Calculated properties

## Zr$_{6}$CO$_{2}$, film, in (10$\bar{1}$0) orientation,, thickness ≈ 15 Å, indices referred to the ordered cell, S substituted for the outermost O
HSEsol results
workfunction: 3.4 eV

## TiCoSn (space group Pnma), (100) surface, 12.4 Å film
DFT-HSE06 results
workfunction: 4.2 eV

## La$_{3}$Cu$_{4}$P$_{4}$O$_{2}$ (space group I4/mmm), (101) slab, d$_{slab}$ = 7.9 Å
N12 results
workfunction: 4.0 eV

## Zr$_{2}$Ga (space group P6$_{3}$/mmc), (10$\bar{1}$0) slab, d$_{slab}$ = 12.5 Å
DFT-r2SCAN results
workfunction: 3.7 eV